NaFe2Br6 in C2, monoclinic by r2SCAN+U+rVV10 → ΔE_f -0.9 eV atom⁻¹
Cu4O(PO4)2 in Pnma, orthorhombic by r2SCAN+U → ΔE_f -1.6 eV atom⁻¹
Au8ZnAl2 in C2/m, monoclinic by r2SCAN meta-GGA → ΔE_f -0.2 eV atom⁻¹
Y4Ag2ZnAl in R-3m, rhombohedral by r2SCAN meta-GGA → ΔE_f -0.4 eV atom⁻¹